Simulation summary

At the r²SCAN+rVV10 level, a short-circuited Mo(110)/Hf0.5Zr0.5O2(001)/Mo(110) capacitor with a polar Pca2_1 film (8 cation planes thick, ordered alloy, bcc Mo strained to fit the film, abrupt single-domain model, polarization counted from cubic fluorite, with Al in place of all the outermost cations and 1/2 O removed for each outermost cation at its top interface, polarized away from the top interface, planes counted from the interface that the polarization points away from) (remark: not checked against measurements) shows a mean cation Bader charge in cation plane 7 of 2.66 e and a mean cation Bader charge in cation plane 8 of 2.29 e. At the r2SCAN meta-GGA level, an O atom (bonded to 1 In, 1 Ga and 2 Zn; 3.47 Å from the defect) at an O vacancy (charge 0; the missing O was bonded to 1 In, 1 Ga and 2 Zn; nearest metals Zn at 1.7 Å, Zn at 1.7 Å, Ga at 1.7 Å, In at 2.4 Å and In at 3.4 Å) in amorphous InGaZnO4 generated with a cooling rate of 270 K/ps (remark: such values missed their lab check; a learned potential made the glass; includes a lasting rearrangement of the glass) shows a quadrupole coupling C_Q of ¹⁷O of -3.50 MHz and a field-gradient asymmetry η of 0.45. At the PBE0-D3(BJ)//ωB97X-D3(BJ) level, the gas-phase ion-pair formation e⁻ + YCl3(CO) → YCl2(CO)⁺ + Cl⁻ + e⁻ (remark: not checked against measurements) shows a thermochemical threshold energy at 0 K of 8.01 eV. According to RPBE on r²SCAN+rVV10 geometries, one Ta atom on free-standing single-layer h-BN with one missing B atom, under 6% biaxial tensile strain (remark: the same calculation in r2SCAN+rVV10 missed its lab check) has a binding energy (at its deepest site, against the free atom, positive if bound) of 11.45 eV and an energy relative to the free atom (at the transition state for passing through) of -11.36 eV. According to ωB97X-D3(BJ), gaseous Mg(SiH3)Cl⁺ (doublet, cation of: chloro(silyl)magnesium) has a zero-point energy of 0.666 eV, a lowest harmonic wavenumber of 38 cm-1 and a highest harmonic wavenumber of 2309 cm-1. According to harmonic transition-state theory on rev-vdW-DF2, the elementary step cyclo[C(CHC)CHCHCHCHCH]* + O* -> cyclo[C(CHC)CHCCHCHCH]* + OH* on the Ru(10-11) surface (remark: this method missed its lab check on barriers; close to its periodic image, so may depend on the cell's size) has a log10 of the forward rate constant in s⁻¹ (200 °C, per site at unit coverages) of -5.4, a log10 of the forward rate constant in s⁻¹ (300 °C, per site at unit coverages) of -2.2, a log10 of the forward rate constant in s⁻¹ (400 °C, per site at unit coverages) of 0.1 and a log10 of the backward rate constant in s⁻¹ (300 °C, per site at unit coverages) of 4.2. According to r²SCAN-D4//ωB97X-D3(BJ), gaseous Zr(SH)3 (name: tris(sulfanyl)zirconium) (remark: not checked against measurements) has a vertical ionization energy of 7.30 eV, an adiabatic ionization energy of 6.93 eV, a vertical electron affinity of 1.01 eV, an adiabatic electron affinity (the anion is rearranged) of 3.26 eV and an anion vertical detachment energy (the anion is rearranged) of 4.50 eV. According to ωB97M-V//ωB97X-D3(BJ), gaseous ZrF3(NH3) (name: amminetrifluorozirconium) (remark: not checked against measurements) has an adiabatic ionization energy of 5.96 eV. At the DD-PBE0 on HSE06 geometries level, a carbon dopant on an oxygen site (C_O) in α-quartz silicon dioxide [#154] (charge -1, spin 1/2, about C1 symmetry, nucleus: C with 2 Si at 1.74 Å, part of the defect and with the most spin) shows an isotropic ¹³C hyperfine coupling a of 52.6 MHz, an axial ¹³C hyperfine coupling b (A∥ = a + 2b) of 63.6 MHz and a net spin on the atom (in its Voronoi cell) of 0.811 electrons. According to HSE06 on r²SCAN geometries, an O atom (bonded to 3 Ga; 3.56 Å from the defect) at an O vacancy (charge 0; the missing O was bonded to 3 Ga; nearest metals Ga at 1.4 Å, Ga at 1.6 Å, Ga at 2.1 Å, Ga at 2.8 Å and Ga at 3.4 Å) in amorphous 1:4:1 indium-gallium-zinc oxide (remark: such values missed their lab check; a learned potential made the glass) has a quadrupole coupling C_Q of ¹⁷O of 6.07 MHz. According to rev-vdW-DF2, scission of chemisorbed SiF into F and Si adatoms on Si-terminated CoSi2(111) (remark: this method missed its lab check; the saddle has no imaginary mode on a rigid slab) has an activation barrier from the adsorbed reactant of 0.91 eV. According to DD-r²SCAN, interstitial N in β-Ga2O3 [C2/m] (net spin 1 μB at charge +4 and 0 μB at charge +3) (remark: the same atoms are lower as another defect; the host also self-traps holes; such barriers missed their lab check, and real ones can be far lower) has a classical capture barrier from the configuration-coordinate curves (hole capture at charge +3) of 0.08 eV and a Marcus capture barrier (hole capture at charge +3) of 0.09 eV. At the r²SCAN+rVV10 level, Sr-doped polar orthorhombic Hf0.5Zr0.5O2 (Pca2₁) with Sr on 6.25% of cation sites and charge-compensating vacancies on 3.12% of O sites ((111)-oriented film at 0% biaxial strain, single Hf15Zr15Sr2O62 special quasirandom structure) shows a density of 7.955 g/cm³ and an effective polar phonon frequency of 297 cm-1. At the HISS level, an O vacancy near the interface of HfO2/SiO2 on Si(001) (1.1 Å into the amorphous HfO2 from interface 2, the first interface of SiO2 with HfO2, at a site bonded to 3 Hf) (remark: one site in one model; shallow levels aren't counted; a lower structure may be missing) shows a stable charge with the Fermi level at the VBM of Si of 2 e and a stable charge with the Fermi level at the CBM of Si of 0.00 e. At the r²SCAN+rVV10 level, cation-deficient wurtzite Al0.75Sc0.25N with 2.08% of cation sites vacant to compensate Hf on 6.25% of cation sites ((0001)-oriented film at 0% biaxial strain, single Al32Sc12Hf3N48 special quasirandom structure) (remark: not checked against measurements) shows a static permittivity perpendicular to c (at fixed strain) of 9.45 and a static permittivity along c (at fixed strain) of 14.90. According to transition-state theory on optB88-vdW//r²SCAN+rVV10, the reaction Ru(tmm)(CO)3 → Ru(tmm)(CO)2* + CO (Ru(tmm)(CO)3 = tricarbonyl(trimethylenemethane)ruthenium) at a full inhibitor layer of aniline (bound by aniline + OH* → C6H6N* + H2O; 4.5 per nm²), less one molecule per cell, on amorphous Al2O3 with 7.2 OH per nm² (1.11 nm² cell, gas at 10 Pa) (remark: not checked against measurements; from a constrained structure, not a true saddle; one patch of a glass that a learned potential made; the final products' energy is unknown; the slab has a lower form; with estimated vibrations) has a log10 of the net rate per site in s⁻¹, ignoring competing reactions (150 °C) of -34.0, a log10 of the net rate per site in s⁻¹, ignoring competing reactions (250 °C) of -27.5 and a log10 of the net rate per site in s⁻¹, ignoring competing reactions (350 °C) of -23.1. At the ωB97X-D3(BJ) level, gaseous Ge(OH)4⁻ (doublet, anion of: tetrahydroxygermane) shows a zero-point energy of 1.474 eV. At the B2GP-PLYP-D3(BJ)//ωB97X-D3(BJ) level, gaseous Nb(OEt)⁻ (quartet, anion of: ethoxoniobium) (remark: spin-contaminated) shows an electronic energy of the sextet relative to the quartet of 0.44 eV. At the r²SCAN on r²SCAN+rVV10 geometries level, one H2O molecule in silicon-rich hydrogenated amorphous silicon nitride (SiN:H) with 13% H (modelled as Si52N56H16) (at one cell's lowest site, centred 2.32 Å from the nearest atom of the undisturbed glass, closest contact H to N 1.83 Å) (remark: not checked against measurements; the glass is a bond-switching model; for the intact gas, which may also react with the glass) shows a solution energy (from the free gas, negative if bound) of -0.39 eV. According to transition-state theory on RPBE//r²SCAN+rVV10, the reaction C (adatom) + Si (top layer) → C (top layer) + Si (adatom) (an adatom's exchange into the top layer) on bare Si0.75Ge0.25(001)-2×1 surface, epitaxially strained to silicon (−1.0%) (surface cell area 2.36 nm²) (remark: not checked against measurements; one random arrangement of the alloy) has a log10 of the rate constant of crossing the barrier in s⁻¹ (400 °C) of 6.3, a log10 of the rate constant of crossing the barrier in s⁻¹ (600 °C) of 7.8, a log10 of the rate constant of crossing the barrier in s⁻¹ (800 °C) of 8.8 and a log10 of the rate constant of crossing the barrier in s⁻¹ (1000 °C) of 9.5. According to HSE06 hybrid DFT, a potassium dopant on a silicon site (K_Si) in β-silicon nitride (remark: this charge state isn't settled) has a distance from the K atom to its nearest neighbour, N (charge +3) of 2.46 Å, a displacement of the K atom from the lattice site (charge +3) of 2.34 Å, a distance from the K atom to its nearest neighbour, N (charge +2) of 2.26 Å, a displacement of the K atom from the lattice site (charge +2) of 1.45 Å, a distance from the K atom to its nearest neighbour, N (charge +1) of 2.26 Å and a displacement of the K atom from the lattice site (charge +1) of 1.37 Å. At the RPBE + transition-state theory with a kT/h prefactor level, a regular Si-O bond near the interface of Si4O5N2 on Si(001) (0.7 Å into the Si from interface 1, total charge 0, reaction: Si-O + H2 → Si-H + H-O) (remark: one path at one site in one model; not checked against measurements) shows a log10 of the zero-point-corrected forward rate per second (at 125 °C) of -0.6, a log10 of the zero-point-corrected forward rate per second (at 400 °C) of 5.2, a log10 of the zero-point-corrected reverse rate per second (at 125 °C) of 0.9 and a log10 of the zero-point-corrected reverse rate per second (at 400 °C) of 6.0. At the DD-RSH-CAM level, a nickel dopant on an indium site (Ni_In) in monoclinic indium aluminum nitride (InAl7N8) [#8] (alloy with an ordered atomic arrangement) (remark: less sure for a partly filled d or f shell; this method missed its lab check) shows a transition level above valence band (+1/0) of 0.32 eV, a transition level below conduction band (+1/0) of 4.91 eV, a transition level above valence band (0/-1) of 2.37 eV and a transition level below conduction band (0/-1) of 2.86 eV. At the optB88-vdW//rev-vdW-DF2 level, the surface reaction CH2C_ads → CHC_ads + H_ads on Ir(111) with 7.8 × 10¹⁴ cm⁻² of preadsorbed O (1.03 nm² surface supercell) (remark: the same calculation in rev-vdW-DF2 missed its lab check on clean surfaces' barriers) shows an activation barrier from the adsorbed reactant of 1.97 eV, a reverse activation barrier from the separately adsorbed products of 0.62 eV and an energy of the transition state less that on the clean surface, both relative to the gas of 1.55 eV. According to r²SCAN+rVV10, a freestanding (101)-oriented rutile GeO2 (P42/mnm) film 6 cation layers thick (2×1 slab, coverage of 2 HCl per 46 Å² on each face) (remark: not checked against measurements) has a mean bond length of Cl bound to 1 cation (at the surface) of 2.26 Å, a mean Bader charge of Cl bound to 1 cation (at the surface) of -0.54 e, a mean bond length of O bound to 2 cations (at the surface) of 1.79 Å, a mean Bader charge of O bound to 2 cations (at the surface) of -1.23 e, a mean bond length of O bound to 3 cations (at the surface) of 1.93 Å and a mean Bader charge of O bound to 3 cations (at the surface) of -1.27 e. At the ωB97M-V//ωB97X-D3(BJ) level, gaseous In(NMe3) (name: (trimethylamine)indium) (remark: not checked against measurements) shows a vertical ionization energy of 4.76 eV and an adiabatic ionization energy of 4.73 eV. At the a mean-field microkinetic model on RPBE//rev-vdW-DF2 (worse than guessing on published processes) level, thermal ALD of NiSi2 on Si-terminated NiSi2(111) from Ni(tmeda)Cl2, then Si2Cl6, then H2 (doses: 10 Pa for 2 s then 100 Pa for 10 s then 100 Pa for 10 s, with 5 s purges, tmeda: tetramethylethylenediamine) (remark: this model missed its lab check; growth from the precursor alone may be false; the model has no sink for the precursor's carbon, so any that stays limits growth; some by-products' volatility is assumed; the precursor may be bound too weakly, as this method favours another spin; saturation is unsure, as dense layers rebuild the surface; self-limited growth, off the film's composition; not yet steady) shows a net Ni growth per cycle (400 °C) of 0.29 atoms/nm² and a net Si growth per cycle (400 °C) of 0.00 atoms/nm². According to r2SCAN meta-GGA, an O atom (bonded to 3 In and 1 Ga; 3.40 Å from the defect) at an O vacancy holding one H (charge +1; as H on metal; the missing O was bonded to 3 In and 1 Zn; nearest metals In at 1.9 Å, In at 2.2 Å, In at 2.3 Å, Ga at 3.5 Å and Zn at 3.5 Å) in amorphous 2:1:1 indium-gallium-zinc oxide (remark: such values missed their lab check; a learned potential made the glass; includes a lasting rearrangement of the glass) has a quadrupole coupling C_Q of ¹⁷O of -2.61 MHz and a field-gradient asymmetry η of 0.56. According to PBEsol (partly with r²SCAN force constants) + T-matrix and Boltzmann transport, Mg on Ga's site in wurtzite GaN [P63mc] (charge -1, no free-carrier scattering, 1e20 defects/cm³) (remark: the same calculation in r2SCAN missed its lab check on dopants that give free carriers; the defect's scattering is probably a little low) has a mean phonon-defect scattering rate (1 THz) of 0.042 ns⁻¹, a mean phonon-defect scattering rate (1.5 THz) of 0.20 ns⁻¹, a mean phonon-defect scattering rate (2 THz) of 0.61 ns⁻¹, a mean phonon-defect scattering rate (3 THz) of 2.9 ns⁻¹, a mean phonon-defect scattering rate (4 THz) of 9.3 ns⁻¹ and a mean phonon-defect scattering rate (6 THz) of 36 ns⁻¹. According to r²SCAN+rVV10, a full inhibitor layer of trimethylamine (bound by NMe3 → C3H8N* + ½ H2) on clean Cu(111) (1.48 nm² slab cell, inhibitor loading 2.7 molecules/nm²) (remark: the full layer is unfavourable at 200 °C and 100 Pa; this layer may not form) has a mean length of the C-Cu bonds to the surface of 2.18 Å, a mean length of the N-Cu bonds to the surface of 2.12 Å, a mean Bader charge of a molecule's largest adsorbed fragment of -0.34 e and a change in the cell's dipole moment from the uninhibited surface (positive if its positive end points outward) of 1.63 e Å. According to PBE0-D3(BJ)//ωB97X-D3(BJ), the polar dissociation of an isolated TaCl3Br molecule to TaCl2Br⁺ and Cl⁻ by electron impact (remark: not checked against measurements) has a thermochemical threshold energy at 0 K of 8.33 eV. At the rev-vdW-DF2 level, Al/Sc-terminated Al3Sc(111) with one Sc atom 2.6 Å below the surface replaced by Mg shows a height of Mg above the clean surface's top atoms of -2.39 Å, a displacement of Mg from the lattice site of 0.20 Å, a distance from Mg to the nearest Al of 2.89 Å, a Bader charge of Mg of 1.46 e and a largest displacement of a host atom of 0.07 Å.